Task: estimate the r2SCAN molecular dynamics result for one impact of a neutral 25 eV H atom on p(2×2)-reconstructed Si(100) (initially bare, buckled dimers) after an uptake of 13.5 F atoms nm⁻² (θi = 0°, aimed at a spot 0.1 Å from the highest-lying Si atom, trajectory line 1.30 Å from F lying 0.8 Å above the top and 1.50 Å from F lying 0.6 Å above the top, T = 0 K, depth counted down from the host's highest atom, negative above it) (remark: the pseudopotentials make the closest collision's repulsion too low; one trajectory, not a mean).
Answer: kinetic energy (KE) of the substrate atoms at a simulation time of 5.7 fs 2.86 eV, kinetic energy (KE) of the substrate atoms at a simulation time of 6.7 fs 2.89 eV, kinetic energy (KE) of the substrate atoms at a simulation time of 7.7 fs 2.74 eV, kinetic energy (KE) of the substrate atoms at a simulation time of 8.6 fs 2.54 eV and kinetic energy (KE) of the substrate atoms at a simulation time of 51.3 fs 0.91 eV

Q: What does r2SCAN molecular dynamics give for one impact of a neutral 50 eV Ar atom on (101) face of α-cristobalite SiO₂ with 4.9 OCH₃ per square nanometre (θi = 0°, impact parameters 2.00 Å to H (1.9 Å above the top) and 1.51 Å to H (0.6 Å above the top), T = 0 K, depth zero at the host's topmost atom and positive inward) (remark: one trajectory, not a mean)?
A: The kinetic energy (KE) of the substrate atoms at a simulation time of 0.8 fs is 0.00 eV, the kinetic energy (KE) of the substrate atoms at a simulation time of 5 fs is 0.00 eV, the kinetic energy (KE) of the substrate atoms at a simulation time of 9.2 fs is 0.01 eV, the kinetic energy (KE) of the substrate atoms at a simulation time of 13.4 fs is 0.06 eV, the kinetic energy (KE) of the substrate atoms at a simulation time of 17.6 fs is 0.26 eV and the kinetic energy (KE) of the substrate atoms at a simulation time of 21.9 fs is 0.65 eV.